Computed values

r2SCAN run on monoclinic GeSi2As3 [#12] finished: shear modulus = 17 GPa, Young's modulus = 41 GPa
r2SCAN+rVV10 run on rhombohedral Sn6HfTe8 [#148] finished: shear modulus = 9 GPa, Young's modulus = 22 GPa